First-principles data

With HSEsol, we obtain for Sc2Ru4GaAl [P4/mmm] a D(E) averaged from about 0.4 eV below to about 0.4 eV above E<sub>F</sub> of 0.730 states/eV per atom.

Calculations on the point defect Nb<sub>Hf</sub> in hexagonal Co<sub>3</sub>MnHf<sub>2</sub> [P6<sub>3</sub>/mmc] (1/12 substitution) with r2SCAN (remark: not the ground state) yield a ΔE<sub>sub</sub> of 0.72 eV.

With PET-OMat-S (machine-learned potential), we obtain for monoclinic Sn<sub>2</sub>Fe<sub>3</sub>Mn<sub>3</sub> [Pm] a transverse sound velocity v<sub>t</sub> of the polycrystalline aggregate of 2.795 km s⁻¹ and a Debye temperature Θ<sub>D</sub> from the average sound velocity of 377.2 K.

With MACE-MPA-0 (machine-learned potential), we obtain for a neutral C vacancy in C [Fd-3m] (54-atom cell, from the pure elements) an E<sub>form</sub> of 4.51 eV. Experimentally, C (graphite, P63/mmc) has a vacancy formation energy of 7 eV.

Calculations on the point defect V<sub>Cu</sub><sup>×</sup> (site 1 of 3) in orthorhombic Cu<sub>5</sub>Au<sub>3</sub> [Cmmm] (32-atom supercell) with PBEsol yield a D(E) averaged from about 0.4 eV below to about 0.4 eV above E<sub>F</sub> of 0.286 states/eV per atom.

With PBEsol, we obtain for the point defect V<sub>Pd</sub><sup>×</sup> (site 3 of 4) in orthorhombic BiPd<sub>3</sub> [Pmma] (32-atom supercell) a D(E) averaged from about 0.4 eV below to about 0.4 eV above E<sub>F</sub> of 0.545 states/eV per atom.

With r2SCAN, we obtain for CeSnS4 [P4/mmm] a theoretical density of 4.663 g cm⁻³, a mean nearest-neighbour distance of 2.813 Å, an average nearest-neighbor distance around Ce (CN = 8) of 2.829 Å and an average nearest-neighbor distance around Sn (CN = 8) of 2.810 Å.

Calculations on In substituting for Ru in RuB [P-6m2] (1 in 18) with r2SCAN yield a length of lattice vector a of 2.889 Å, a c-axis length of 2.843 Å, an average of the 6 shortest interatomic distances from the doping site of 2.354 Å and a lattice volume change on a per-atom basis of 2.211 %.

Calculations on a sheet of Mo5S3Se7 [Cm] (1 layer) with HISS+SOC (remark: doubtful) yield an electron affinity χ of 4.08 eV.

Calculations on the point defect Sb<sub>Se</sub> (next to 1 Cd and 3 Hg) in trigonal HgCd<sub>2</sub>SSe<sub>2</sub> [P3m1] (1/8 substitution) with r2SCAN (remark: doubtful: the moment doesn't fit the electron count, so bands are partly filled on this k-mesh) yield a total magnetization of the cell of 0.556 μ_B and a largest atomic spin magnetic moment of 0.134 μ_B.

Calculations on the (001) facet of tetragonal YLiS<sub>2</sub> [I4<sub>1</sub>/amd] (11.0 Å thick layer) with HSE06 yield an E<sub>surf</sub> of 0.48 J/m².

With PBEsol, we obtain for the point defect Al<sub>Ir</sub><sup>×</sup> in trigonal Al<sub>3</sub>RhIr<sub>2</sub>Zr<sub>3</sub> [P31m] (27-atom supercell, elemental reference states) an E<sub>form</sub> of 1.30 eV.

With PBEsol, we obtain for cubic MnMgRb<sub>2</sub>F<sub>6</sub> [Fm-3m] a calculated width of the largest electronic gap close to E<sub>F</sub> of 2.836 eV and a calculated highest occupied to lowest unoccupied eigenvalue gap of 2.836 eV.

With r²SCAN+rVV10, we obtain for Sn substituting for Si in Sc3SiC [Pm-3m] (1 in 8) a ΔE<sub>sub</sub> of -0.63 eV.

With PET-MAD-S 1.6 (machine-learned potential), we obtain for monoclinic ordered CdS<sub>0.75</sub>Te<sub>0.25</sub> [Cm] a softest optical mode frequency at q = 0 (negative if unstable) of 29.70 cm-1.

Calculations on N substituting for O (site 1 of 3) in Yb2Si2O7 [C2/m] (14.3% N) with r2SCAN yield a length of lattice vector a of 6.873 Å, a lattice constant b of 8.810 Å, a c-axis length of 4.794 Å, an average of the 2 shortest interatomic distances from the doping site of 1.687 Å and a lattice volume change on a per-atom basis of 1.105 %.